Calculated properties

We ran PBEsol with a finer k-mesh on r2SCAN+rVV10 geometries on a shorted capacitor of polar (Pca21) HfO2 (001) between Ti-ended TiN(111) electrodes (8 cation planes thick, rock-salt TiN strained to fit the film, abrupt single-domain model, polarization counted from cubic fluorite, with 1/2 O removed and 1/2 N added for each outermost cation at its top interface, polarized away from the top interface) (remark: not checked against measurements; includes any change in the interface's reconstruction) and found that its energy change from the stoichiometric interface (relative to O2 and N2 at 0 K, uncorrected) is 1.81 eV per O replaced.
We ran RPBE on r2SCAN+rVV10 geometries on ferroelectric orthorhombic (Pca2_1) Hf$_{0.5}$Zr$_{0.5}$O$_2$(001) sandwiched between RuAl(110) electrodes under short-circuit conditions (8 cation planes thick, ordered alloy, CsCl-type RuAl strained to fit the film, abrupt single-domain model, polarization counted from cubic fluorite, with 1/2 O removed and 1/2 N added for each outermost cation at its top interface, polarized toward the top interface) (remark: not checked against measurements; includes any change in the interface's reconstruction) and found that its energy change from the stoichiometric interface (relative to O2 and N2 at 0 K, uncorrected) is 2.34 eV per O replaced.